Simulation summary

Compound  System  Functional  Remark  Net Ru growth per cycle (400 °C) [atoms/nm²]
thermal ALD of Ru on Ru(10-15) from Ru(EtCp)(dmpd), then H2O  doses: 10 Pa for 2 s then 100 Pa for 10 s, with 5 s purges, dmpd: 2,4-dimethylpentadienyl  a mean-field microkinetic model on RPBE//rev-vdW-DF2 (worse than guessing on published processes)  this model missed its lab check; every site acts as a step edge in the model; the precursor already loosens a ligand as it lands; the model has no sink for the precursor's carbon, so any that stays limits growth; self-limited growth  1.2